Calculated properties

Sc2WO6 (P42/mnm) was studied in r2SCAN, where its net spin moment equals 0.0 μB/atom. Within r2SCAN+rVV10, In2GeSb2 (C2/m) is found to have a net spin moment of 0.0 μB/atom. Within r2SCAN+U+rVV10, struvite-type NH4CoPO4·6H2O (remark: the magnetic order is undecided) is found to have a net spin moment of 0.1 μB/atom. Within r2SCAN, SnGeO4 (P-421m) is found to have a net spin moment of 0.0 μB/atom. Ag2HgSnTeSe3 (Cm) was studied in optB86b-vdW, where its net spin moment equals 0.0 μB/atom. Within r2SCAN, V7W2Mo2 (C2/m) is found to have a net spin moment of 0.1 μB/atom. Sr2ZnMoO6 (I4/m) was studied in r2SCAN, where its net spin moment equals 0.0 μB/atom. Within r2SCAN, Ti5Rh (Cmcm) is found to have a net spin moment of 0.0 μB/atom. Within HSE06, AgV2O6 (P-1) (remark: the magnetic order is undecided) is found to have a net spin moment of 0.1 μB/atom. Within r2SCAN+rVV10, strontium tetrafluoroberyllate (P2_1/c) is found to have a net spin moment of 0.0 μB/atom. Within r2SCAN, HgBeS2 (I-42d) is found to have a net spin moment of 0.0 μB/atom. Mn2Ti3Sn(PO4)6 (R3) was studied in HSE06 (remark: the magnetic order is undecided), where its net spin moment equals 0.2 μB/atom. Within r2SCAN+rVV10, bismuth(III) chloride (Pnma) is found to have a net spin moment of 0.0 μB/atom. Within r2SCANh, Ca4ZnO5 (R-3m) is found to have a net spin moment of 0.0 μB/atom. Y4MnGa12 (Im-3m) was studied in r2SCAN, where its net spin moment equals 0.1 μB/atom. Within r2SCAN, Mn2FeCoP2 (Pmc2_1) is found to have a net spin moment of 0.0 μB/atom. Within r2SCAN, Sc2O2Se (P6_3/mmc) is found to have a net spin moment of 0.0 μB/atom. Within r2SCAN, Y2Co5B4 (Fmmm) is found to have a net spin moment of 0.0 μB/atom. Ti3SnN (P4/mmm) was studied in PBEsol (remark: the magnetic order is undecided), where its net spin moment equals 0.2 μB/atom. Within PBEsol, TbCuGe (P63mc) (remark: 4f moments left out) is found to have a net spin moment of 0.0 μB/atom. Within r2SCAN, Zn5SeS4 (P3m1) is found to have a net spin moment of 0.0 μB/atom. Ba3Ta4O12 (Im-3m) was studied in r2SCANh, where its net spin moment equals 0.0 μB/atom. chalcopyrite ZnSnP2 (I-42d) was studied in r2SCAN, where its net spin moment equals 0.0 μB/atom. Within r2SCAN, Mn7AuN2 (P4/mmm) is found to have a net spin moment of 1.7 μB/atom.